With r2SCAN+rVV10, we obtain for a single Zn adatom on hydroxylated monoclinic HfO2(-111), with 2.3 terminal OH and 2.3 bridging OH per nm² (unreacted adsorbed state) (remark: this method missed its lab check) a −E_ads, relative to the free atom (positive for stable adsorption) of 0.47 eV.